Computed values

At the HSE06-D3(BJ)//r²SCAN+rVV10 level, the reaction Mg* + 2 F* + 2 H(Me2amd)(g) → Mg vacancy + Mg(Me2amd)2(g) + 2 HF(g) (Me2amd = N,N'-dimethylacetamidinate) at a top Mg atom (originally bonded to 5 F) on MgF2(110) (1.58 nm² cell) (remark: r2SCAN+rVV10 missed its lab check on which materials etch) shows an overall reaction energy, normalized per atom removed of 6.03 eV.
According to HSE06 ΔSCF on r²SCAN+rVV10 geometries, a Cl atom (bonded to Cl; accepting an H bond from N) of intact adsorbed Cl2 on amino-functionalized (001) facet of monoclinic-phase HfO2, carrying 3.8 NH2 bridges and 3.8 OH bridges per nm² (surface coverage 0.95 nm⁻²) (remark: not checked against measurements; the surface is metastable, as it has a lower form; at best metastable, as a reacted form is lower; a bond of the surface opens) has a Cl 2p3/2 BE shift (reference: Cl attached to Cl in Cl2 vapor) of -6.05 eV.
At the DFT-r2SCAN level, hexagonal germanium nitride [P63/m, no. 176] (β-Si3N4 type, [2-1-10] tension, other stress components relaxed) shows a lateral strain ε_lat normal to the plane containing the load axis and [0001] at 15% longitudinal tensile strain of -6.6 %, a lateral strain ε_lat normal to the plane containing the load axis and [0001] at 17.5% longitudinal tensile strain of -7.7 %, a lateral strain ε_lat normal to the plane containing the load axis and [0001] at 18.8% longitudinal tensile strain of -8.2 % and a lateral strain ε_lat normal to the plane containing the load axis and [0001] at 19.4% longitudinal tensile strain of -8.7 %.
At the HSE06+D3(BJ) level, an O dangling bond (one Hf back-bond) near the a-HfO2/1L-WSe2 interface (depth in a-HfO2 = 1.3 Å, relative to interface 1) (remark: one site in one model; a metastable level; includes a wider rearrangement of the stack; this method missed its lab check; includes rebonding) shows a ΔQ (+1/0) of 11.1 amu^½ Å.
According to G0W0@ωB97X-D3(BJ)//ωB97X-D3(BJ), gaseous SiF3(OAc) (name: (acetato)trifluorosilane) has an IE of occupied level 1, numbered from the top with degenerate levels merged of 11.7 eV, an IE of occupied level 2, numbered from the top with degenerate levels merged of 13.0 eV, an IE of occupied level 3, numbered from the top with degenerate levels merged of 14.2 eV, an IE of occupied level 4, numbered from the top with degenerate levels merged of 14.8 eV, an IE of occupied level 5, numbered from the top with degenerate levels merged of 15.4 eV and an IE of occupied level 6, numbered from the top with degenerate levels merged of 16.0 eV.
At the DFT-HSE06 level, a near-interface V_O–H defect in the o-HfO2(100)/a-SiO2 stack (offset 0.7 Å from interface no. 1 toward the interior of the orthorhombic HfO2) (remark: one site in one model; the defect moves or rebonds away from this site; the passivant doesn't stay bonded at the defect; its depth differs with its charge; not checked against measurements) shows a binding energy E_b referenced to an isolated H atom, positive for a bound state, with the defect charge unchanged at +2 of -0.09 eV, a binding energy (positive if bound) relative to a free H atom (Fermi level at the VBM of orthorhombic HfO2) of 5.64 eV and a binding energy (positive if bound) relative to a free H atom (Fermi level at mid-gap of orthorhombic HfO2) of 2.62 eV.
According to LAK on r²SCAN geometries, an O atom (neighbours Ga at 1.92 Å (which has 5 O), In at 2.06 Å (5 O), In at 2.12 Å (5 O); 2.67 Å from the defect) at interstitial H (charge -1; as H on metal; nearest metals Zn at 1.7 Å, In at 1.8 Å, In at 2.6 Å, In at 3.3 Å and Ga at 3.7 Å) in a-In–Ga–Zn–O with cation ratio In:Ga:Zn = 3:2:1 (remark: such values missed their lab check; a learned potential made the glass; usually not the lowest form at this charge) has a nuclear quadrupole coupling constant C_Q of ¹⁷O of 3.88 MHz and an electric-field-gradient (EFG) asymmetry η of 0.61.
According to DFT-r2SCAN, an O atom (neighbours Ga at 1.80 Å (which has 4 O), Ga at 1.92 Å (4 O), In at 2.22 Å (6 O); 3.12 Å from the defect) at an O vacancy (charge 0; the missing O was bonded to 3 Ga; nearest metals Ga at 1.5 Å, Ga at 1.6 Å, Ga at 2.6 Å, In at 3.1 Å and Ga at 3.4 Å) in amorphous ternary oxide containing indium and gallium in a mole ratio of 1 to 2 (remark: such values missed their lab check; a learned potential made the glass) has a nuclear quadrupole coupling constant C_Q of ¹⁷O of -4.46 MHz and an electric-field-gradient (EFG) asymmetry η of 0.77.
At the optB88-vdW//rev-vdW-DF2 level, N2* on Ir(111) bearing 2.5 pre-adsorbed N,N′-dimethylacetamidinate (Me-amd) ligands per nm² (1.61 nm² cell, Me-amd: N,N'-dimethylacetamidinate) (remark: the same calculation in rev-vdW-DF2 missed its lab check on clean surfaces) shows an adsorption energy, with more negative values meaning stronger binding of -0.62 eV.
At the ωB97M-V/SMD//B3LYP-D4 level, H3O⁺-mediated Cd–Te bond hydrolysis in Cd(OH)(H2O)2–TeH (CdTe cluster model) in aqueous solution (extra explicit H2O: 3, etchant: 1 mol/L, reaction type: hydrolysis) (remark: this method missed its lab check; a structure keeps a stray imaginary mode; includes the metal's uptake of water; the metal may hold too few waters) shows a reactant complex (RC) electronic energy relative to infinitely separated reactants of -138.2 kJ mol⁻¹, an electronic energy of the transition state relative to the separated reactants (Cd-O forms and Cd-Te breaks) of -73.6 kJ/mol and an E_elec(PC) rel. to isolated reactants of -80.3 kJ mol⁻¹.
At the ωB97M-V/C-PCM//B3LYP-D4 level, the Si(OH)2-O Si-O bond of the ring Si(OH)2O(SiH2O)2 (a strained SiO2 cluster model) cleaved by H3PO4 with H3O⁺ in water (extra explicit H2O: 3, etchant: 1 mol/L, preassociated, mechanism: associative) (remark: this method missed its lab check; the change with temperature is unreliable) shows a lg(k/s⁻¹) per bond from Eyring theory at 80 °C and c(preassociated etchant) = 1 mol/L of -0.2 and a lg(k/s⁻¹) per bond from Eyring theory at 160 °C and c(preassociated etchant) = 1 mol/L of 0.0.
According to r²SCAN+rVV10, a slab of hexagonal wurtzite Ga0.67Sc0.33N(0001) in contact on both sides with the W-terminated surface of short-circuited WN(0001) electrodes (8 cation planes thick, ordered alloy with zigzag chains of the rarer cation, NiAs-type WN strained to fit the film, single domain, at the interface that the polarization points toward) (remark: not checked against measurements; an interface reacted; the film reconstructed here) has an areal number density of film Sc to electrode W contacts of 14.1 per nm², a minimum Sc(film)–W(electrode) interatomic distance d_min of 2.95 Å and an average length of interfacial contacts between Sc atoms of the film and W atoms of the electrode of 3.43 Å.
According to G0W0@ωB97X-D3(BJ)//ωB97X-D3(BJ), gaseous MoO2Cl(OEt) (name: chloro(ethoxo)dioxomolybdenum) (remark: not checked against measurements) has an IE of occupied level 13, numbered from the top with degenerate levels merged of 24.8 eV, an IE of occupied level 14, numbered from the top with degenerate levels merged of 24.9 eV, an IE of occupied level 15, numbered from the top with degenerate levels merged of 28.4 eV and an IE of occupied level 16, numbered from the top with degenerate levels merged of 31.4 eV.
At the ωB97X-D3(BJ) level, an intermediate of the gas-phase reaction CoCp2 + Si(OH)3(Si(OH)3) → Co(Si(OH)3)Cp + Si(OH)3(cyclo[CHCHCHCHCH]) (doublet, whose only reacting bonds are the old Co-C and the new Co-Si; second reactant: a molecular model of an oxygen vacancy, which is an Si-Si bond; surface modeled: silica) shows a molar entropy at 298 K and 1 bar referenced to the isolated reactants of -211.4 J/(mol K), a r_Co–Si (extra reactant–reactant bond) of 2.21 Å, a Mayer bond order of the additional Co–Si bond between the two reactants of 0.73, a sum of Hirshfeld charges on the atoms of the first reactant of 0.14 e and an α minus β electron population on the first reactant's atoms of 1.07.
According to r²SCAN+rVV10, one Xe atom in a-GeS2 (at one cell's bottleneck, in a ring of 12 Ge and 12 S atoms, centred 2.73 Å from the nearest atom of the undisturbed glass, closest contact Xe to S 3.35 Å, at the transition state) (remark: a learned potential made the glass; the top is approximate, as no saddle converged) has a Bader charge on Xe of 0.02 e, a largest shift in position of a host atom of 0.73 Å and a glass-network distortion energy ΔE_dist of 0.47 eV.
According to DD-PBE0 on HSE06 geometries, the (C_{Si} + P_{Si}) complex in 4H-silicon carbide (4H structure, complex on a Si k-site and a second Si k-site, net charge 0, spin state S = 1/2, approximate point group C1) (remark: this charge is never the stable one) has a spin population summed over all C atoms of 0.73 electrons, a spin population summed over all P atoms of 0.01 electrons and a spin population summed over all Si atoms of 0.27 electrons.
According to G0W0@ωB97X-D3(BJ)//ωB97X-D3(BJ), gaseous ZnMe2 (name: dimethylzinc) has an IE of occupied level 1, numbered from the top with degenerate levels merged of 9.5 eV.
According to LAK on r²SCAN geometries, an O atom (bonded to 2 In and 1 Ga; 3.76 Å from the defect) at interstitial H (charge -1; as H on metal; nearest metals In at 1.8 Å, Ga at 1.9 Å, Ga at 2.7 Å, Ga at 3.2 Å and In at 3.2 Å) in a-In–Ga–Zn–O with cation ratio In:Ga:Zn = 2:1:1 (remark: such values missed their lab check; a learned potential made the glass; the structure isn't a minimum in HSE06; usually not the lowest form at this charge; includes a lasting rearrangement of the glass) has a nuclear quadrupole coupling constant C_Q of ¹⁷O of 4.10 MHz.
According to PBEsol on r²SCAN+rVV10 geometries, perovskite BaTiO3:Pb (6 Pb_Ba per 8 f.u.) (stress-free crystal modeled by one SQS with P4mm symmetry, pseudocubic lattice constants a ≤ b ≤ c) (remark: not checked against measurements) has an average a-axis dynamical effective charge of lead of 3.64 e, an average Born effective charge of Pb along the b axis of 3.64 e, a mean lead Born dynamical charge along c of 3.55 e, an average a-axis dynamical effective charge of barium of 2.96 e, an average Born effective charge of Ba along the b axis of 2.96 e and a mean barium Born dynamical charge along c of 2.84 e.
According to r²SCAN ΔSCF on r²SCAN+rVV10 geometries, a C atom (bonded to 2 H, O and C; one of 4 alike) of intact adsorbed Si(OEt)4 on bare TiN (100) substrate (surface coverage 0.86 nm⁻²) (remark: its lab check passed, but had no case like this; the hole is probably overscreened in this small cell) has a C 1s core-level binding energy relative to E_F (calibrated against one experimental peak) of 287.56 eV.
According to DFT-r2SCAN, magnesium and hafnium co-doped GaN, hexagonal BN-like polymorph with planarity enforced, 16.7% and 16.7% of cation sites respectively (wz (0001) in-plane lattice, ε_∥ = -2%, 1 SQS, Ga32Mg8Hf8N48) (remark: not checked against measurements) has a cell length a of 3.219 Å and a unit-cell dimension along the c axis of 5.189 Å.
According to r²SCAN+rVV10, a shorted metal-ferroelectric-metal structure of Pca2_1 HfO2(001) with N-terminated VN(111) as top and bottom electrodes (thickness: 8 cation planes, electrodes: VN (B1) strained to the film, model: abrupt single-domain, P reference: cubic fluorite) (remark: not checked against measurements; an electrode reconstructed) has a through-thickness electric field in the film (positive along P, negative against it) of 11.9 MV/cm.
At the DFT-r2SCAN level, an As_{Se} center in cubic zinc selenide (charge -1, atom: Zn with 1 As at 2.36 Å and 3 Se at 2.49 Å, 2.4 Å from the defect) shows a ground-state Bader charge of Zn of 0.70 e and a Zn Bader charge variation ΔQ with respect to the perfect lattice of -0.10 e.
At the DFT-r2SCAN level, cubic BN (F-43m) containing 1.3×10²¹ cm⁻³ substitutional S on N sites (1.56% site fraction) (periodically repeated neutral dopants, lattice constants fixed at the undoped r2SCAN values, no SOC) (remark: not checked against measurements) shows a Fermi energy measured from the bottom of the conduction band of 0.460 eV.